Calculated properties

At the PBEsol on r²SCAN geometries level, an additional Ca atom in F-doped silica glass (SiOF) with 7% F (charge 0, mean over cells' lowest sites) (remark: not checked against measurements; the glass is a bond-switching model) shows a formation energy in the Ca-rich limit (bulk Ca reference) of -0.58 eV and a formation energy with μ_Ca set to the energy of an isolated Ca atom of -2.69 eV.
According to transition-state theory on rev-vdW-DF2//r²SCAN+rVV10, the reaction Ru(tmm)(CO)3 → Ru(tmm)(CO)2* + CO (Ru(tmm)(CO)3 = tricarbonyl(trimethylenemethane)ruthenium) at a full inhibitor layer of (dimethylamino)trimethylsilane (bound by SiMe3(NMe2) + H* → SiC3H9* + C2H7N; 2.5 per nm²) on amorphous Si₂N₂O (1.7 NH₂/nm², 3.4 OH/nm², 3.4 NH/nm²) (1.18 nm² cell, gas at 10 Pa) (remark: not checked against measurements; a spectator ligand has slipped on or left its metal; from a constrained structure, not a true saddle; its edge-sharing tetrahedra may be unusually reactive; one patch of a glass that a learned potential made; the slab has a lower form; with estimated vibrations) has an Arrhenius activation energy of the surface reaction starting from the adsorbed state at 250 °C of 2.80 eV, a log10(k/s⁻¹) from the adsorbed state at 250 °C of -13.3, a log10(k_−1/s⁻¹) for the reverse step at 250 °C of 10.9 and a log10 γ (γ = reaction probability per collision) at 250 °C of -28.5.
According to transition-state theory on optB88-vdW//r²SCAN+rVV10, HfCl4 adsorbed on a full inhibitor layer of butanethiol (bound by BuSH + OH* → C4H9S* + H2O; 3.1 per nm²), less one molecule per cell, on amorphous Ta2O5 with 4.7 OH per nm² (1.27 nm² cell) (remark: not checked against measurements; one patch of a glass that a learned potential made; the slab has a lower form; with estimated vibrations) has an Arrhenius parameter Ea of molecular desorption at 250 °C of 1.82 eV, a log10 of the molecular desorption rate constant in s⁻¹ at 150 °C of -4.4, a log10 of the molecular desorption rate constant in s⁻¹ at 250 °C of -0.2 and a log10 of the molecular desorption rate constant in s⁻¹ at 350 °C of 2.6.
At the PBEsol on r²SCAN+rVV10 geometries level, BaZrO₃ crystallized in a perovskite lattice ((110) film at +2% biaxial strain, space group Ibam, pseudocubic axes a ≤ b) (remark: this method missed its lab check) shows an aa component of the electronic dielectric tensor of 4.95, an ε∞ (E ∥ b) of 4.95 and a clamped-ion dielectric constant in the c direction of 4.93.
At the transition-state theory on HSE06-D3(BJ)//r²SCAN+rVV10 level, RuO4 adsorbed on a full inhibitor layer of butyltrihydroxysilane (bound by Si(nBu)(OH)3 + H* → SiC4H11O2* + H2O; 2.8 per nm²) on amorphous SiO₂ film surface with an areal OH density of 4.1/nm² (1.45 nm² cell) (remark: not checked against measurements; one patch of a glass that a learned potential made; the slab has a lower form; with estimated vibrations) shows an Arrhenius parameter Ea of molecular desorption at 250 °C of 0.37 eV, a log10 of the molecular desorption rate constant in s⁻¹ at 150 °C of 11.0, a log10 of the molecular desorption rate constant in s⁻¹ at 250 °C of 11.9 and a log10 of the molecular desorption rate constant in s⁻¹ at 350 °C of 12.4.
At the B2GP-PLYP-D3(BJ)//ωB97X-D3(BJ) level, the gas-phase dissociative ionization e⁻ + AlH2(SH) → AlH(SH)⁺ + H + 2 e⁻ (remark: not checked against measurements) shows a thermodynamic threshold (T = 0 K) of 10.57 eV.
At the DFT (r2SCAN) level, a Ta substitutional on Si in zinc-blende Si₀.₅Ge₀.₅ (an ordered alloy, net spin 0 μB at charge +1 and 1 μB at charge 0, in a metastable form at charge +1) (remark: one charge would lose its carrier to a band; such values missed their lab check) shows a structural relaxation energy of the q = +1 state from the atomic positions of the q = 0 state of 0.03 eV, a Huang–Rhys S of the final charge state +1 after a vertical transition at the geometry of charge state 0 of 1.5, a 1D effective phonon energy ħΩ, charge +1, +1/0 CCD of 19 meV, a structural relaxation energy of the q = 0 state from the atomic positions of the q = +1 state of 0.03 eV, a Huang–Rhys S of the final charge state 0 after a vertical transition at the geometry of charge state +1 of 1.5 and a 1D effective phonon energy ħΩ, charge 0, +1/0 CCD of 19 meV.
At the rev-vdW-DF2 level, the band of the symmetric N-H stretch of weakly hydrogen-bonded NH2 bonded to Hf and Si (one mode per cell) at the reacting site after the step N-HfCl3* + NH3 → N-HfCl2(NH2)* + HCl (earlier: HfCl4 binds at N-H and loses Cl as HCl) on β-Si3N4(0001) with 6.0 NH2 and 6.0 NH per nm² (1.5 nm² cell) (remark: the product may have lower forms) shows an average bond length for the stretching mode of 1.022 angstrom.
According to ωB97M-V/SMD//B3LYP-D4 with 12 explicit outer waters, aqueous [Si(C6H5O3)(OH)3] (tetrahedral, singlet, ligand bound by 1 phenolic O; ligand, in any protonation state: maltolate) has a net IAO charge on the outer-sphere waters of 0.04 e.
According to DFT-PBEsol, a 6-atom W cluster on bare wurtzite ZnO(10-10) (unreacted with the surface) (remark: the same calculation in r2SCAN+rVV10 missed its lab check; a larger cell may hold a lower, longer shape; rests on an intact structure that is metastable against reacting with the surface; the flat form isn't level) has an energy of the heaped or upright form less the flat-lying form of -1.78 eV.
At the r²SCAN+rVV10 level, an isolated slab with 6 metal-atom layers built from bulk ferroelectric Pca21 HfO₂ in the (100) orientation (polar axis c, with 2 × (O replaced by 2 F) on each face per 25 Å² cell) (remark: not checked against measurements) shows a specific surface energy (mean of both faces, relative to the crystal and free HF and H2O at 0 K) of -1.08 J/m², a total energy referenced to the monoclinic (P21/c) bulk crystal and isolated HF and H₂O at T = 0 K of -238.9 meV per cation, a bulk energy difference ΔE, parent phase minus monoclinic (P21/c) phase of 44.8 meV per cation, a substitution energy per O replaced with 2 F, relative to the clean slab, with HF as reactant and H₂O as by-product (negative if exothermic) of -2.417 eV, a magnitude of the vacuum potential step across the slab of 0.00 eV and an ionisation energy change ΔIE from the bare film (bulk band-edge reference, two-face average) of 1.42 eV.
At the r²SCAN+rVV10+SOC level, Cl on S's site in free-standing monolayer MoS2 (2H) under 2% biaxial compression (remark: such values missed their lab check) shows an E(+/0) - E_VBM of 1.14 eV, an E_CBM - E(+/0) of 0.78 eV, a (+1/0) transition level referenced to vacuum of -4.89 eV, an E(0/-) - E_VBM of 2.06 eV, an E_CBM - E(0/-) of -0.13 eV and a (0/-1) transition level referenced to vacuum of -3.97 eV.
According to harmonic transition-state theory on rev-vdW-DF2, SiH₂CH₃(ads) → CH₃(ads) + SiH₂(ads) on RhSi(011) with Si termination, MnP structure type, axes b < a < c (remark: this method missed its lab check on barriers) has a log10 of the forward rate coefficient in s⁻¹ at 200 °C of 4.5, a log10 of the forward rate coefficient in s⁻¹ at 300 °C of 6.0, a log10 of the forward rate coefficient in s⁻¹ at 400 °C of 7.0 and a common logarithm of the rate constant of the back reaction in s⁻¹ per site, at 300 °C and unit coverages of 4.5.
According to rev-vdW-DF2//r²SCAN+rVV10, the reaction [C2H3O2]* + HfI4 → I* + [C2H3O2]HfI3* at a full inhibitor layer of acetic acid (bound by AcOH → C2H3O2* + ½ H2; 7.6 per nm²), less one molecule per cell, on clean Ru(0001) surface (1.57 nm² cell) (remark: not checked against measurements) has a reaction energy with the products still adsorbed, referenced to the separated reactants of -1.68 eV.
According to DFT (r2SCAN), YAu₂Si₂ (yttrium gold silicide) (space group I4/mmm, no. 139) (remark: not checked against measurements) has an open Fermi surface sheets as a percentage of total Fermi surface area of 100 %.
According to hybrid DFT (HSE06), nitrogen vacancy near the interface of silicon (111) with Si₃N₄ (3.6 Å into the amorphous Si3N4 from interface 2, at a site bonded to 3 Si) (remark: one site in one model; a metastable level; the glass itself may hold the carrier; the carrier is trapped on other atoms nearby; not converged with the cell's size; this method missed its lab check; includes rebonding) has an offset ΔQ of the potential energy minima in the configuration coordinate diagram, +3/+2 of 5.1 amu^½ Å.